First-principles data

1. zinc monoxide, pair made of In replacing Zn and Sn replacing Zn, charge +1, atom: In with 4 O at 2.07 to 2.12 Å, part of the defect: PBEsol ΔSCF on r²SCAN geometries (remark: such values missed their lab check, which had only other elements; less sure, as charge may have moved towards the hole) In 3d binding energy minus that of indium substituting for zinc in charge state +1 -0.28 eV
2. chlorine-covered silicon (001)-2×1 surface with its in-plane lattice parameter changed by −1.5%, reaction GeH4(g) + Cl* → H* + GeH3Cl(g) (exchange with a surface group; the two bonds swap partners) at a surface Si atom, 2.29 nm² cell: rev-vdW-DF2//r²SCAN+rVV10 (remark: not checked against measurements) activation barrier relative to the adsorbed state 1.58 eV, ΔE_TS with reactants at infinite separation as reference 1.45 eV, energy barrier of the reverse surface reaction, from adsorbed products 1.08 eV